First-principles data

PtYGe in #62 by r²SCAN → mass density 10.19 g/cm3, decomposition energy ΔE$_{d}$ (compound minus competing phases) -82 meV per atom, E$_{coh}$ 5.79 eV atom⁻¹, DOS at E$_{F}$ 0.39 per eV per atom
Ti$_{2}$CsNTe$_{2}$ in #123 by r2SCAN+rVV10 → mass density 5.54 g/cm3, E$_{coh}$ 4.69 eV atom⁻¹, DOS at E$_{F}$ 0.08 per eV per atom
In5S2Cl in I4/mcm by r2SCAN+rVV10 → mass density 5.47 g/cm3, E$_{coh}$ 3.01 eV atom⁻¹, DOS at E$_{F}$ 0.05 per eV per atom
α-TiNI by r2SCAN+D4 → mass density 4.96 g/cm3